Simulation summary

crystal, space group, system, functional, remark, result
VMoSi4, Cmmm, -, PET-OMat-S (machine-learned potential), -, lowest optical phonon at the zone centre (negative if imaginary) 189.5 cm⁻¹
Ruddlesden-Popper Sr2ZrO4, "I4/mmm, tetragonal", uniaxial strain ε = -2.4% along [001], DFT (PBEsol), -, mean transverse strain 0.609 %
tetragonal tin bismuth telluride (SnBi2Te4), "I-4m2, tetragonal", uniaxial strain ε = -1% along [001], DFT (PBE), -, mean transverse strain 0.036 %
monoclinic tungsten molybdenum silicide (WMoSi4), "P2, monoclinic", "biaxial ε∥ = -3%, (001) plane", revPBE, doubtful: it includes the strain energy of another functional's geometry, energy relative to the unstrained cell 60.15 meV/atom
BaGa2As2, P21/c, -, HSE06@PBE, -, calculated band gap 1.77 eV
tetragonal Ca5Ni2Cd intermetallic, "I4/mcm, tetragonal", -, DFT (PBE), -, largest spin moment on one atom 0.000 μB
hcp Sc, -, -, revPBE+SOC, -, density of states within about 0.2 eV of the Fermi level 1.935 states/eV per atom
tetragonal lanthanum bismuth aluminum oxide (LaBiAl2O6), "P42/mcm, tetragonal", -, LAK, -, mean electron effective mass 0.50 m_e
tetragonal KNi4Pb2 intermetallic, "I4/mcm, tetragonal", -, DFT (PBE), -, lattice constant a 8.255 Å; lattice constant c 7.796 Å
LiVNI, P-6m2, -, PBE+D3(BJ), doubtful, formation energy -0.37 eV/atom
monoclinic Ge2Sb2Se2Te3, "Cm, monoclinic", "biaxial ε∥ = +4.5%, (001) plane", MACE-MPA-0 (machine-learned potential), -, volume 33.3 Å³/atom
tetragonal Sn2SbI, "P4/mmm, tetragonal", -, DFT (PBE), -, density 5.988 g/cm³; mean distance to the nearest neighbour 3.190 Å; lattice constant a 4.596 Å; lattice constant c 6.380 Å; mean distance from the Sn site to its 6 nearest neighbours 3.230 Å
triclinic ReSSe, "P-1, triclinic", "biaxial ε∥ = -1%, (001) plane", PET-OMat-S+D3(BJ) (machine-learned potential), -, volume 19.0 Å³/atom
MgSnO2, P21/m, -, rev-vdW-DF2, -, formation energy -1.99 eV/atom
tetragonal Dy2Ni2Sn intermetallic, "P4/mbm, tetragonal", -, DFT (PBE), -, formation energy -0.60 eV/atom
NbV2MoS6, R3, -, BLYP, doubtful: it relaxed to a cell whose proportions differ from the given one's by over 8%, net magnetic moment 0.26 μB/atom
rhombohedral barium tin oxide (BaSnO2), "R3m, rhombohedral", -, SevenNet-0 (machine-learned potential), without LO-TO splitting, highest zone-center phonon frequency 441 cm-1
rhombohedral scandium aluminum oxide (ScAlO3), "R32, rhombohedral", -, DFT-LDA, doubtful, hole mass (harmonic mean over directions) 1.766 m_e
ZrTi3Se8, P-4m2, "+2% biaxial strain in the (100) plane, other dimensions held", rev-vdW-DF2, -, calculated band gap 0.00 eV
trigonal SbGaN2, "P3m1, trigonal", -, DFT (PBE), doubtful: the gap is so narrow that the bands may be inverted, hole mass (harmonic mean over directions) 1.031 m_e
AlBiO3, R-3, -1.2% biaxial strain in the (0001) plane, MACE-MPA-0+D3(BJ) (machine-learned potential), without LO-TO splitting, highest zone-center phonon frequency 670 cm-1
PbSi4C5, R3m, -, DFT (PBE), -, formation energy 0.25 eV/atom
rhombohedral Al2PAs, "R3m, rhombohedral", "biaxial ε∥ = -3.6%, (11-20) plane", revPBE, -, calculated band gap 0.84 eV
Y2Sb4Te9, -, sheet, RPBE, -, ionization energy 4.96 eV